We ran DFT (PBEsol) on Sn₂ZnO₃ (C2/m) and found that its density of states within about 0.4 eV of the Fermi energy is 0.227 states/eV per atom, its VRH shear modulus G is 15.69 GPa, its E_Hill is 42.48 GPa, its polycrystalline Poisson's ratio ν (Hill average) is 0.353, its longitudinal acoustic velocity (polycrystalline average) is 3.413 km s⁻¹ and its transverse wave speed cT in a polycrystalline solid is 1.625 km s⁻¹.